Computed values

crystal & system & functional & remark & energy change on desorption of the product molecule (adsorbed → gas) [eV] \\
\hline
β-phase Si$_3$N$_4$(0001) at coverages of 6.0 NH$_2$ nm⁻² and 6.0 NH nm⁻² & reaction N-Ta(NH2)2(NMe2)2* + NH3 → N-Ta(NH2)3(NMe2)* + HNMe2 (co-reactant's ligand exchange; following N-H* + Ta(NMe2)5 → N-Ta(NMe2)4* + HNMe2 and then N-Ta(NMe2)4* + NH3 → N-Ta(NH2)(NMe2)3* + HNMe2 and then N-Ta(NH2)(NMe2)3* + NH3 → N-Ta(NH2)2(NMe2)2* + HNMe2; the grafted Ta is bonded to one NH of the surface), simulation cell of area 1.50 nm² & rev-vdW-DF2//r2SCAN+rVV10 & not checked against measurements; includes a rearrangement after desorption & -0.16 \\